DFT results

compound & space group & theory & result \\
\hline
NbMnAs2 & Pnma & DFT-r2SCAN & arsenic 4p occupation number per atom 3.7; band center ε_4p − E_F of occupied As states -4.09 eV \\
PaK3Si2O8 & P-3m1 & DFT-r2SCAN & silicon 3p occupation number per atom 0.9; centre of gravity of the occupied Si 3p states with respect to the top of the valence band -3.82 eV; oxygen 2p occupation number per atom 5.0; centre of gravity of the occupied O 2p states with respect to the top of the valence band -2.49 eV \\
InBa5Br5 & C2/m & r2SCAN+rVV10 & barium 5p occupation number per atom 5.9; band center ε_5p − E_F of occupied Ba states -14.88 eV; indium 5s occupation number per atom 1.6; band center ε_5s − E_F of occupied In states -4.56 eV; indium 5p occupation number per atom 4.0; band center ε_5p − E_F of occupied In states -0.47 eV \\
Cu2Ni6N & Fm-3m & DFT-r2SCAN & nickel 3d occupation number per atom 8.8; band center ε_3d − E_F of occupied Ni states -1.87 eV; copper 3d occupation number per atom 9.8; band center ε_3d − E_F of occupied Cu states -2.48 eV; nitrogen 2p occupation number per atom 4.2; band center ε_2p − E_F of occupied N states -7.48 eV \\
Ga7Cu2Sc3 & R-3m & DFT-r2SCAN & gallium 4p occupation number per atom 2.4; band center ε_4p − E_F of occupied Ga states -4.04 eV \\
Sc3As2 & P4/m & DFT-r2SCAN & scandium 3d occupation number per atom 1.9; band center ε_3d − E_F of occupied Sc states -2.13 eV; arsenic 4s occupation number per atom 1.6; band center ε_4s − E_F of occupied As states -11.47 eV; arsenic 4p occupation number per atom 4.1; band center ε_4p − E_F of occupied As states -3.45 eV \\
Zn2AgBa6 & Immm & DFT-r2SCAN & barium 5p occupation number per atom 6.0; band center ε_5p − E_F of occupied Ba states -14.53 eV; silver 4d occupation number per atom 9.9; band center ε_4d − E_F of occupied Ag states -4.57 eV; zinc 3d occupation number per atom 10; band center ε_3d − E_F of occupied Zn states -7.29 eV \\
Ru6TaSc5 & Cmmm & DFT-r2SCAN & scandium 3d occupation number per atom 1.8; band center ε_3d − E_F of occupied Sc states -1.86 eV; tantalum 5d occupation number per atom 3.7; band center ε_5d − E_F of occupied Ta states -2.70 eV; ruthenium 4d occupation number per atom 7.5; band center ε_4d − E_F of occupied Ru states -1.88 eV \\
TiCoCuSn & F-43m & DFT-r2SCAN & titanium 3d occupation number per atom 3.0; centre of gravity of the occupied Ti 3d states with respect to the top of the valence band -2.10 eV; cobalt 3d occupation number per atom 8.0; centre of gravity of the occupied Co 3d states with respect to the top of the valence band -1.88 eV; copper 3d occupation number per atom 9.7; centre of gravity of the occupied Cu 3d states with respect to the top of the valence band -3.79 eV \\
RhV6Si & Pm-3 & DFT-r2SCAN & vanadium 3d occupation number per atom 4.0; band center ε_3d − E_F of occupied V states -1.83 eV; rhodium 4d occupation number per atom 8.1; band center ε_4d − E_F of occupied Rh states -3.86 eV; silicon 3p occupation number per atom 3.2; band center ε_3p − E_F of occupied Si states -3.96 eV \\
Sn2Y5Si2 & Cmce & DFT-r2SCAN & silicon 3p occupation number per atom 3.1; band center ε_3p − E_F of occupied Si states -2.15 eV \\
Co3CrP4 & Pm & DFT-r2SCAN & chromium 3d occupation number per atom 5.5; band center ε_3d − E_F of occupied Cr states -2.42 eV; cobalt 3d occupation number per atom 8.0; band center ε_3d − E_F of occupied Co states -2.45 eV; phosphorus 3p occupation number per atom 3.5; band center ε_3p − E_F of occupied P states -5.13 eV \\
Sn4In4Sr & P42/nmc & DFT-r2SCAN & tin 5p occupation number per atom 2.4; band center ε_5p − E_F of occupied Sn states -2.57 eV \\
AgPd3La2Si4 & P-4m2 & DFT-r2SCAN & silver 4d occupation number per atom 9.7; band center ε_4d − E_F of occupied Ag states -5.47 eV; silicon 3p occupation number per atom 2.9; band center ε_3p − E_F of occupied Si states -3.13 eV \\
ordered Hf0.25Ti0.75Fe & P4/mmm & DFT-r2SCAN & hafnium 5d occupation number per atom 3.3; band center ε_5d − E_F of occupied Hf states -2.91 eV; titanium 3d occupation number per atom 2.9; band center ε_3d − E_F of occupied Ti states -2.46 eV; iron 3d occupation number per atom 7.0; band center ε_3d − E_F of occupied Fe states -2.08 eV \\
KCu2CrCl8 & P-1 & r2SCAN+U+rVV10 & chlorine 3p occupation number per atom 5.5; centre of gravity of the occupied Cl 3p states with respect to the top of the valence band -2.02 eV \\
C4H6CdClN2O4P & P-1 & r2SCAN+rVV10 & oxygen 2p occupation number per atom 5.0; centre of gravity of the occupied O 2p states with respect to the top of the valence band -3.00 eV; nitrogen 2p occupation number per atom 3.6; centre of gravity of the occupied N 2p states with respect to the top of the valence band -4.39 eV; hydrogen 1s occupation number per atom 0.5; centre of gravity of the occupied H 1s states with respect to the top of the valence band -6.20 eV \\
HfIn2MgO6 & R3 & DFT-r2SCAN & indium 5s occupation number per atom 0.5; centre of gravity of the occupied In 5s states with respect to the top of the valence band -4.54 eV; indium 5p occupation number per atom 0.7; centre of gravity of the occupied In 5p states with respect to the top of the valence band -2.81 eV; hafnium 5d occupation number per atom 1.7; centre of gravity of the occupied Hf 5d states with respect to the top of the valence band -2.93 eV \\
La2RhPtP2 & P-6m2 & DFT-r2SCAN & platinum 5d occupation number per atom 8.9; band center ε_5d − E_F of occupied Pt states -3.70 eV; phosphorus 3p occupation number per atom 3.7; band center ε_3p − E_F of occupied P states -3.49 eV \\
Zn4Ni2Sc3 & C2/m & DFT-r2SCAN & scandium 3d occupation number per atom 2.1; band center ε_3d − E_F of occupied Sc states -1.81 eV; nickel 3d occupation number per atom 8.9; band center ε_3d − E_F of occupied Ni states -1.84 eV; zinc 3d occupation number per atom 9.9; band center ε_3d − E_F of occupied Zn states -7.32 eV \\
V5MgO12 & P1 & r2SCAN+U & vanadium 3d occupation number per atom 2.9; centre of gravity of the occupied V 3d states with respect to the top of the valence band -4.86 eV; oxygen 2p occupation number per atom 4.8; centre of gravity of the occupied O 2p states with respect to the top of the valence band -4.59 eV \\
Sr10Cu5W4MoO30 & I4/m & r2SCAN+U & oxygen 2p occupation number per atom 5.1; centre of gravity of the occupied O 2p states with respect to the top of the valence band -2.56 eV \\
CuRuLa3 & C2/m & DFT-r2SCAN & copper 3d occupation number per atom 9.7; band center ε_3d − E_F of occupied Cu states -3.07 eV \\
Ag2Ni2AsO6 & C2/m & r2SCAN+U & silver 4d occupation number per atom 9.7; band center ε_4d − E_F of occupied Ag states -2.98 eV; nickel 3d occupation number per atom 8.2; band center ε_3d − E_F of occupied Ni states -2.99 eV; arsenic 4s occupation number per atom 0.7; band center ε_4s − E_F of occupied As states -9.93 eV \\